Calculated properties

Calculations on La$_4$GePTe$_2$ (space group Imma) (ordered, space group Imma, 46% unlike pairs) with SOGGA yield a density of states within about 0.4 eV of the Fermi level of 0.354 states/eV per atom. With rev-vdW-DF2, we obtain for TiMo3S2Te6 (space group P3m1) (at 3 GPa) a density of states within about 0.4 eV of the Fermi level of 0.390 states/eV per atom. With DFT-r2SCAN, we obtain for Sc8Cd3Ag (space group C2/m) (+1.12% shear strain between [010] and [100]) a density of states within about 0.4 eV of the Fermi level of 1.295 states/eV per atom, an energy relative to the unstrained cell of 0.333 meV/atom and a shear stress of 0.418 GPa. Calculations on ScHf2Cr9 (space group R-3m) with DFT-r2SCAN yield a density of states within about 0.4 eV of the Fermi level of 0.763 states/eV per atom. With DFT-PBEsol, we obtain for Fe$_{10}$CoNi (space group P$\bar{1}$) a density of states within about 0.4 eV of the Fermi level of 0.915 states/eV per atom, a spin polarisation near the Fermi level of -8.24 % and a largest spin moment on one atom of 2.508 μB. Calculations on V$_9$S$_8$ (space group P1) with DFT-r2SCAN yield a density of states within about 0.4 eV of the Fermi level of 0.580 states/eV per atom. Calculations on WSn$_2$O$_6$ (space group P4$_2$/mnm) with DFT (LDA) yield a density of states within about 0.4 eV of the Fermi level of 0.291 states/eV per atom. With r2SCAN+rVV10, we obtain for WTiMo2Te8 (space group Imm2) (-2.4% uniaxial strain along [010]) a density of states within about 0.4 eV of the Fermi level of 0.351 states/eV per atom, an energy relative to the unstrained cell of 2.061 meV/atom and a uniaxial stress, positive in tension of -0.971 GPa.